Simulation summary

wurtzite AlN (11-20) slab model (space group P63mc, 10 cation layers, no substrate), +2% equibiaxial strain, adsorbate-free by r2SCAN+rVV10 (remark: not checked against measurements) -> in-plane σ_bulk parallel to the 5.07 Å cell edge at the same strain (σ > 0 in tension) 8.53 GPa, in-plane normal stress of the equally strained bulk transverse to the 5.07 Å lattice vector (positive in tension) 8.62 GPa, σ12 magnitude for bulk material strained to match the film (axis 1 along the 5.07 Å cell edge, axis 2 in-plane) 0.00 GPa, surface stress along the 5.07 Å cell edge (tensile positive) -1.46 N/m, transverse surface stress (90° to the 5.07 Å cell axis, tensile > 0) -1.68 N/m, unsigned shear surface stress along the cell's 5.07 Å side 0.00 N/m